ordered TiSi0.5Ge0.5 [C2/m], -3.6% biaxial strain parallel to (010); PBEsol; average volume per atom 14.4 Å³ per atom
ordered ReS1.5Se0.5 [P3m1]; PBE+D3(BJ); volumetric mass density 8.706 g/cc; mean nearest-neighbour distance 2.414 Å; cell length a 3.149 Å; c 12.16 Å; average of the 6 shortest interatomic distances from the Re site 2.435 Å
ordered In0.5Ga0.5S0.375Se0.625 [P3m1]; PBE+D3(BJ) (remark: without LO-TO splitting); maximum zone-center phonon frequency (no LO-TO splitting) 308 1/cm
elemental iron [I4/mmm], (110) biaxial strain, ε_∥ = -3.6%, ε_⊥ = 0; r2SCAN; magnetic moment per atom 0.00 μB/atom; vs measured: Fe (bct, I4/mmm): saturation moment per atom 2.2 μB (40 K, 0.8 nm film on MgO(001), Au capped, polarised neutron reflection)
MgTe3 [P-42_1m]; PET-MAD-S 1.6 (machine-learned potential); average volume per atom 34.5 Å³ per atom
Sc4InBP6 [P3m1]; PBEsol; conduction-band effective mass 0.71 m₀
Al2O3 [R-3]; GW (G0W0@PBEsol); calculated smallest direct gap 8.511 eV; vs measured: Al2O3 (α (sapphire), R-3c): band gap 8.8 eV
HfGe2SiO8 [P3], -1.2% biaxial strain in the (0001) plane; PBE; strain energy E_s 1.099 meV/atom; mean in-plane normal stress in the tension-positive convention -0.506 GPa
Li3Ge2 [P4/mbm]; PBE; E_form -0.26 eV/atom
1T-hafnium(IV) selenide; PET-OMat-S+D3(BJ) (machine-learned potential) (remark: without LO-TO splitting); maximum zone-center phonon frequency (no LO-TO splitting) 220 1/cm
SrHg2SnO5 [P3m1]; revPBE+D3(BJ); calculated electronic band gap 0.00 eV
Ba2CuO2Te [P4/mmm]; PBE; density of states within about 0.2 eV of the Fermi energy 0.402 states/eV per atom